[PBEsol] ordered Ga0.5Al0.5P (space group No. 156), at 8 GPa: cell volume per atom = 18.7 A^3/atom
[PBEsol] chalcopyrite AgInS2: single-crystal elastic constant C33 = 75.13 GPa, single-crystal elastic constant C44 = 23.08 GPa, Poisson's ratio (Hill) = 0.381, vL (polycrystal) = 4.120 km s⁻¹, transverse wave speed cT in a polycrystalline solid = 1.805 km s⁻¹, Debye temperature ΘD from the average sound velocity = 210.8 K [expt.: Debye temperature 201 K (chalcopyrite)]
[r2SCAN] TaHfWC3 (space group I4mm): density of states within about 0.2 eV of the Fermi energy = 0.314 states/eV per atom
[PBEsol] NiCuAl (space group No. 156): bulk modulus B = 152 GPa